## bilayer SnS2 (antiparallel, AbC AcB stacking), site order: bottom to top, uppercase = anion
rev-vdW-DF2 results
remark: not checked against measurements; sensitive to the choice of valence shells
d_int (distance between the layers' facing atomic planes): 2.937 Å

## InGaZnO4 (amorphous, low density, 5.53 g/cm³), In atom (with a share of the trapped electrons; neighbours O at 2.07 and 2.21 Å; nearest metal Ga at 2.78 Å; 3.59 Å from the defect) at interstitial H (charge -1; as a hydroxyl; nearest metals In at 2.6 Å, Ga at 2.6 Å, Ga at 3.1 Å, In at 3.3 Å and Ga at 3.4 Å)
HSE06 on r2SCAN geometries results
remark: such values missed their lab check, which had only other elements; a learned potential made the glass; metals trap two of the electrons, and in HSE06 such forms are almost never as stable as charge +1
¹¹⁵In nuclear quadrupole coupling constant (C_Q): -598 MHz
asymmetry parameter η of the electric field gradient tensor: 0.82

## amorphous SiOC (9 at.% C, no H, modeled as Si42C10O64), one Ar atom, one amorphous cell, at its Si9O9 ring bottleneck, nearest atom 2.46 Å from the center in the gas-free matrix, minimum penetrant–matrix distance Ar–O 2.61 Å
transition-state theory on r2SCAN+rVV10 results
remark: not checked against measurements; the glass is a bond-switching model; may hold only below about 10^5 Pa; uncertain by an order of magnitude or more; a real film may be far more permeable
log₁₀[P/(mol m⁻¹ s⁻¹ Pa⁻¹)] (that cell, dilute gas, 25 °C): -23.3

## Si vacancy near the interface of SiO2 on 4H-SiC(11-20), 0.7 Å into the 4H-SiC from interface 2, at a site bonded to 3 C + 1 O
HISS results
remark: one site in one model; shallow levels aren't counted; the defect moves or rebonds away from this site; includes a wider rearrangement of the stack; probably a metastable form
q(E_F = E_VBM), 4H-SiC: 2 e
thermodynamically stable charge state with the Fermi level at the 4H-SiC CBM: -2 e